LAK predicts that substitutional Al at the Hf site in an amorphous HfO2 stack between TaN(001) electrodes (interface 2, a-HfO2 side, 8.9 Å from the electrode's surface plane, site bonded to 6 O, 8.0×10¹³ /cm²) (remark: one site in one model; the defect moves or rebonds away from this site; includes a wider rearrangement of the stack; far spins add noise; not checked against measurements) has a defect formation energy with EF at the electrode's Fermi level, referenced to bulk fcc Al and hcp Hf of 0.93 eV. LAK gives O on N's site in a stack of amorphous HfO2 between TiN(001) electrodes (4.2 Å inside the electrode from interface 1, at a site bonded to 6 Ti, 8.6×10¹³ per cm²) (remark: one site in one model; not checked against measurements) a defect formation energy at the electrode Fermi level, referenced to O2 and N2 molecules of -1.73 eV. DFT (PBEsol) gives O interstitial in a TiN(001)/monoclinic ZrO2(010)/TiN(001) stack (distance to the outermost electrode plane 2.0 Å, interface 1, sheet density 9.2×10¹³ cm⁻²) (remark: one site in one model; the defect moves or rebonds away from this site; not checked against measurements) a defect formation energy, EF set by the metal electrode, μ from the total energy of the O2 molecule of -5.05 eV. HSE06 hybrid DFT gives Cl on O's site in a stack of amorphous HfO2 between W(110) electrodes with 6.2 more O per nm² (distance to the outermost electrode plane 1.6 Å, interface 1, neighbours: 1 Hf, 2 W, sheet density 8.8×10¹³ cm⁻²) (remark: one site in one model; includes a wider rearrangement of the stack; not checked against measurements) a defect formation energy at the electrode Fermi level, referenced to Cl2 and O2 molecules of 4.84 eV. r2SCAN meta-GGA gives O_i in the Ru(0001)/a-SiO2/Ru(0001) stack with 1.1 excess O per nm² (distance to the outermost electrode plane 1.2 Å, interface 1, sheet density 10.5×10¹³ cm⁻²) (remark: one site in one model; only metastable here; only one void was searched; not checked against measurements) a defect formation energy, EF set by the metal electrode, μ from the total energy of the O2 molecule of -3.02 eV. LAK predicts that Al on Hf's site in a stack of monoclinic HfO2(010) between Mo(110) electrodes (interface 1, m-HfO2 side, 10.4 Å from the electrode's surface plane, site bonded to 7 O, 9.4×10¹³ /cm²) (remark: one site in one model; not checked against measurements) has a defect formation energy with EF at the electrode's Fermi level, referenced to bulk fcc Al and hcp Hf of 2.26 eV. HSE06 hybrid DFT predicts that B_i in an amorphous-SiO2 stack bounded by Mo(110) electrodes, with 1.8 more O atoms per nm² (distance to the outermost electrode plane 1.7 Å, interface 1, sheet density 8.9×10¹³ cm⁻²) (remark: one site in one model; includes a wider rearrangement of the stack; not checked against measurements) has a formation energy at the electrode's Fermi level (against α-rhombohedral B) of -0.73 eV. r2SCAN meta-GGA gives La on Hf's site in a stack of monoclinic HfO2(001) between Ti3AlC(001) electrodes (interface 2, m-HfO2 side, 8.3 Å from the electrode's surface plane, site bonded to 7 O, 7.5×10¹³ /cm²) (remark: one site in one model; far spins add noise; not checked against measurements) a defect formation energy at the Fermi energy of the electrode relative to double-hcp lanthanum and hcp hafnium of 0.37 eV. DFT (PBEsol) predicts that F on O's site in a stack of monoclinic HfO2(010) between Pt(111) electrodes (distance to the outermost electrode plane 2.4 Å, interface 1, neighbours: 2 Hf, 1 Pt, sheet density 9.4×10¹³ cm⁻²) (remark: one site in one model; not checked against measurements) has a defect formation energy at the electrode Fermi level, referenced to F2 and O2 molecules of -0.94 eV.